crystal	space group	functional	result
tetragonal BiCoO3	P4mm	r2SCAN meta-GGA	mass per unit volume 8.00 g/cm³; energy above the lowest-energy combination of other phases 45 meV atom⁻¹; cohesive energy E_c 4.37 eV/atom
PdScAlTe5	P-3m1	r2SCAN+rVV10	mass per unit volume 5.87 g/cm³; energy above the lowest-energy combination of other phases 40 meV atom⁻¹; cohesive energy E_c 3.82 eV/atom; DOS at E_F 0.24 per eV per atom
TiSn2O4	C2/m	r2SCAN+rVV10	mass per unit volume 5.41 g/cm³; cohesive energy E_c 5.50 eV/atom
CuGa3O6	P2_1/m	r2SCAN meta-GGA	mass per unit volume 5.88 g/cm³; energy above the lowest-energy combination of other phases 41 meV atom⁻¹; cohesive energy E_c 4.63 eV/atom
Fe6RuAl8	P4/mmm	r2SCAN meta-GGA	mass per unit volume 5.42 g/cm³; cohesive energy E_c 4.45 eV/atom; DOS at E_F 0.529 per eV per atom
RhSiSe3Cl	C2/m	r2SCAN+rVV10	mass per unit volume 4.64 g/cm³; energy above the lowest-energy combination of other phases 18 meV atom⁻¹; cohesive energy E_c 4.06 eV/atom
NiFe2Se3	Pmmn	r2SCAN+rVV10	mass per unit volume 5.71 g/cm³; energy above the lowest-energy combination of other phases 19 meV atom⁻¹; cohesive energy E_c 4.15 eV/atom; DOS at E_F 0.62 per eV per atom
ScCoNi3As4	P21/c	r2SCAN+rVV10	mass per unit volume 7.29 g/cm³; energy above the lowest-energy combination of other phases 60 meV atom⁻¹; cohesive energy E_c 4.55 eV/atom; DOS at E_F 0.37 per eV per atom
BaW2Te5	P-1	r2SCAN meta-GGA	mass per unit volume 7.52 g/cm³; cohesive energy E_c 4.20 eV/atom; DOS at E_F 0.196 per eV per atom
SnWO3	R-3	r2SCAN+rVV10	mass per unit volume 7.98 g/cm³; energy above the lowest-energy combination of other phases 111 meV atom⁻¹; cohesive energy E_c 5.88 eV/atom; DOS at E_F 0.00 per eV per atom
Sr3Y2P4	I4/mmm	r2SCAN meta-GGA	mass per unit volume 3.84 g/cm³; energy above the lowest-energy combination of other phases 212 meV atom⁻¹; cohesive energy E_c 4.34 eV/atom; DOS at E_F 0.40 per eV per atom
Y2MnBBi	P2	r2SCAN+rVV10	mass per unit volume 6.98 g/cm³; energy above the lowest-energy combination of other phases 68 meV atom⁻¹; cohesive energy E_c 4.83 eV/atom; DOS at E_F 0.43 per eV per atom
Mn2GeSe5	P-1	r2SCAN+rVV10	mass per unit volume 5.22 g/cm³; energy above the lowest-energy combination of other phases 36 meV atom⁻¹; cohesive energy E_c 3.63 eV/atom
CdIn2GeAs4	I-42m	r2SCAN+rVV10	mass per unit volume 5.59 g/cm³; energy above the lowest-energy combination of other phases 6 meV atom⁻¹; cohesive energy E_c 3.11 eV/atom
MnGeTeO6	P-31c	r2SCAN+U+rVV10	mass per unit volume 5.78 g/cm³; energy above the lowest-energy combination of other phases 0 meV atom⁻¹
Nb2Mn3Ge	P63/mmc	r2SCAN meta-GGA	mass per unit volume 7.97 g/cm³; energy above the lowest-energy combination of other phases 16 meV atom⁻¹; cohesive energy E_c 4.64 eV/atom; DOS at E_F 0.66 per eV per atom
Y8Si	P21/c	r2SCAN meta-GGA	mass per unit volume 4.32 g/cm³; energy above the lowest-energy combination of other phases 37 meV atom⁻¹; cohesive energy E_c 4.38 eV/atom; DOS at E_F 0.66 per eV per atom
SrGa2Sn3	Pmn2_1	r2SCAN meta-GGA	mass per unit volume 5.80 g/cm³; energy above the lowest-energy combination of other phases -13 meV atom⁻¹
Ag2MoO5	I4_1/a	r2SCAN+U	mass per unit volume 5.76 g/cm³; energy above the lowest-energy combination of other phases 37 meV atom⁻¹
Lu3Co2Si3	Cmcm	r2SCAN meta-GGA	mass per unit volume 8.92 g/cm³; cohesive energy E_c 5.32 eV/atom; DOS at E_F 0.341 per eV per atom
Ti3(CN2)4	P6_3/mmc	r2SCAN meta-GGA	mass per unit volume 3.03 g/cm³; energy above the lowest-energy combination of other phases 296 meV atom⁻¹; cohesive energy E_c 6.03 eV/atom; DOS at E_F 0.15 per eV per atom
RuSiO5	C2/c	r2SCAN+rVV10	mass per unit volume 4.06 g/cm³; cohesive energy E_c 5.29 eV/atom; DOS at E_F 0.355 per eV per atom
FeSi2B12	Pnma	r2SCAN meta-GGA	mass per unit volume 2.90 g/cm³; cohesive energy E_c 5.89 eV/atom
U2FeIr3	P6_3/mmc	r2SCAN meta-GGA	mass per unit volume 17.66 g/cm³; energy above the lowest-energy combination of other phases -29 meV atom⁻¹; cohesive energy E_c 6.76 eV/atom; DOS at E_F 0.83 per eV per atom